Calculated properties

amorphous SiO2 with 4.1 Si-CH3 groups/nm², C atom (in C5H8O2; bonded to 3 H and C; one of 2 alike) of reacted acetylacetone (enol) (turned into C6H11O2 (with CH3 from the slab, on Si)), coverage 0.69 × 10¹⁴ cm⁻²; r2SCAN ΔSCF on r2SCAN+rVV10 geometries (remark: not checked against measurements; one small patch, and a learned potential made the glass; other products may be lower); ΔEB(C 1s) relative to C bound to 3 H and C (non-H neighbor at 1.50 Å) in the free Hacac molecule -1.05 eV; initial-state part of the C 1s shift (relative to C bonded to 3 H and C in gaseous Hacac, 1.50 Å from its heavy neighbour) -0.52 eV; final-state (screening) part of the C 1s shift (relative to C bonded to 3 H and C in gaseous Hacac, 1.50 Å from its heavy neighbour) -0.53 eV
Ru(0001), with a full layer of H in fcc hollows, C atom (in CHOS; bonded to H, O and S) of reacted COS (turned into CHOS (with H from the slab, on Ru)), coverage 0.99 per nm²; r2SCAN ΔSCF on r2SCAN+rVV10 geometries (remark: not checked against measurements; other products may be lower); carbon 1s binding energy plus the work function of the adsorbate-free surface, relative to the 1s binding energy of carbon bonded to oxygen and sulfur in COS vapor -4.27 eV; initial-state part of the C 1s shift (relative to C bonded to O and S in gaseous COS, after adding the adsorbate-free surface's work function) -0.20 eV; final-state (screening) part of the C 1s shift (relative to C bonded to O and S in gaseous COS, after adding the adsorbate-free surface's work function) -4.07 eV